First-principles data

formula; symmetry; case; method; average outward displacement of the defect's nearest neighbors [angstrom]; maximum host-atom displacement [angstrom]
LiAg2BiCl6; R3; neutral Cl vacancy (site 1 of 2), 30-atom cell; DFT (PBEsol); -0.070; 0.457
triclinic Sn5TeSe5; P-1; V_Sn (q = 0) center (site 1 of 3), 33-atom cell; r2SCAN meta-GGA; 0.026; 0.241
monoclinic ReCa2LiO6; C2/m; V_Li (q = 0) center, 40-atom cell; r2SCAN meta-GGA; 0.092; 0.150
CdZn2O3; Cc; neutral O vacancy (site 2 of 3), 36-atom cell; r2SCAN meta-GGA; -0.138; 0.461
Ti5Mo3C2N2; C2; neutral N vacancy, 36-atom cell; r2SCAN meta-GGA; 0.011; 0.126
xieite (Cr2FeO4); -; V_Fe (q = 0) center, 42-atom cell; r2SCAN meta-GGA; 0.074; 0.257
tetragonal LaCa6Te8; I4/mmm; V_Te (q = 0) center (5-fold site), 30-atom cell; r2SCAN meta-GGA; 0.223; 0.293
TiMo3S5Se3; Cm; neutral Se-on-S antisite (site 2 of 5), 24-atom cell; r2SCAN+D3(BJ); 0.039; 0.042
rhombohedral Zn5Cd2S6Se; R3m; Se_Zn (q = 0) center (site 1 of 5), 42-atom cell; HSE06 hybrid DFT; 0.200; 0.233
Ta2MoN3; P-6m2; neutral Mo-on-Ta antisite, 24-atom cell; r2SCAN meta-GGA; 0.001; 0.059
triclinic Ag3BaSb2; P-1; V_Ag (q = 0) center (next to 7 Ag and 3 Sb), 24-atom cell; r2SCAN meta-GGA; -0.085; 0.600
orthorhombic In2ZnPdPt2Ti3; Amm2; V_Pt (q = 0) center, 27-atom cell; r2SCAN meta-GGA; -0.049; 0.168
Ba4AgGe; C2/c; neutral Ba vacancy (site 1 of 2), 24-atom cell; DFT (PBEsol); 0.534; 1.386
rhombohedral CsSbCl6; R-3; V_Cs (q = 0) center, 32-atom cell; r2SCAN meta-GGA; -0.017; 0.074
Ba6ZrS8; Fm-3m; neutral S vacancy (6-fold site), 30-atom cell; r2SCAN meta-GGA; 0.007; 0.014
cubic Pd3Hf; Pm-3m; Pd_Hf (q = 0) center, 32-atom cell; r2SCAN meta-GGA; 0.014; 0.014